DFT results

crystal  symmetry  system  method  remark  formation energy E_f [eV]  experiment
Al2S3  Cc  neutral Cu interstitial, 30-atom cell, S-rich  r²SCAN  -  2.16  -
In2Ga5As7  P1  neutral In vacancy (site 2 of 2), 28-atom cell, chemical potentials of the pure elements  PBE  -  3.00  -
Zr2TiPtSi4  Pm  neutral Zr vacancy (14-fold site), 32-atom cell, chemical potentials of the pure elements  MS2  doubtful: it includes the strain energy of another functional's geometry  3.47  -
ZnGeNAs  P3m1  neutral Ge vacancy, 36-atom cell, chemical potentials of the pure elements  SevenNet-0 (machine-learned potential)  -  1.45  -
diamond cubic Si  Fd-3m  neutral Si vacancy, 32-atom cell, chemical potentials of the pure elements  SCAN  doubtful: it includes the strain energy of another functional's geometry  4.26  Si (Fd-3m): vacancy formation energy = 4 eV (high-purity bulk, annealed in hydrogen)
L10 CoPt  P4/mmm  neutral Co vacancy, 32-atom cell, Co-rich  MACE-MPA-0 (machine-learned potential)  -  1.19  -
CuRh2N2Cl2  R3m  neutral Cu-on-Rh antisite (site 2 of 2), 28-atom cell, chemical potentials of the pure elements  PBEsol  -  0.75  -
ordered CoGe0.25Si0.75  R3  neutral Co vacancy (next to 6 Co, 1 Ge and 6 Si), 32-atom cell, chemical potentials of the pure elements  BLYP  doubtful: it includes the strain energy of another functional's geometry  0.52  -
Ba2LaCu2TaO8  P4/mmm  neutral Ba vacancy, 28-atom cell, from the pure elements  PBE  -  7.25  -
WGe2  I4/mmm  neutral Ge vacancy, 27-atom cell, W-rich growth conditions  PBE  -  1.33  -
Sn2Ge5Si5  P3m1  neutral Si-on-Ge antisite (site 2 of 5), 36-atom cell, from the pure elements  PBE  -  0.10  -
WMo3Se8  Pmm2  neutral Se vacancy (site 3 of 4), 24-atom cell, from the pure elements  r²SCAN  doubtful: it includes the strain energy of another functional's geometry  2.86  -
TlGaSSe  P3m1  neutral S vacancy (next to 3 Tl), 32-atom cell, chemical potentials of the pure elements  PBE+D3  doubtful: it includes the strain energy of another functional's geometry  1.25  -
WRuN  P4/nmm  neutral N vacancy, 24-atom cell, chemical potentials of the pure elements  r²SCAN  -  0.58  -
SiC  I-4m2  neutral C vacancy, +1% biaxial (001) strain, 32-atom supercell, Si-rich conditions  PBE  -  4.12  -
ZrSnTe4  P2/m  neutral Sn-on-Te antisite (next to 2 Sn and 1 Zr), 24-atom cell, chemical potentials of the pure elements  PET-OMAD-S (machine-learned potential)  doubtful: it includes the strain energy of another functional's geometry  0.39  -
ordered Si0.125Ge0.875  Cm  neutral Ge vacancy (site 6 of 7), 32-atom cell, Ge-rich growth conditions  PET-OMAD-S (machine-learned potential)  -  2.27  -
ordered Ta0.25Nb0.75O2  Cmmm  neutral O vacancy (site 1 of 3), 24-atom cell, chemical potentials of the pure elements  r²SCAN  -  5.92  -
ordered Sr0.5Ca0.5F2  P4/mmm  neutral Ca vacancy, 48-atom cell, chemical potentials of the pure elements  SevenNet-0 (machine-learned potential)  -  11.96  -
alpha-LiH2N  I-4  neutral H interstitial, 64-atom cell, from the pure elements  PET-OMat-S+D3(BJ) (machine-learned potential)  -  0.42  -
ordered YSc0.5Al0.5N2  R3m  neutral Sc vacancy, 32-atom cell, chemical potentials of the pure elements  r²SCAN  -  9.91  -
ordered Mg0.625Hg0.375  P6_3/mcm  neutral Hg-on-Mg antisite (5-fold site), 32-atom cell, Mg-rich growth conditions  r²SCAN  -  1.04  -
GaAlO3  R32  neutral Al vacancy, 40-atom cell, chemical potentials of the pure elements  PET-OMat-S (machine-learned potential)  -  11.57  -
ordered MoVSe0.5Te3.5  P3m1  neutral Mo vacancy (site 1 of 2), 36-atom cell, chemical potentials of the pure elements  MACE-MPA-0 (machine-learned potential)  doubtful: it includes the strain energy of another functional's geometry  2.04  -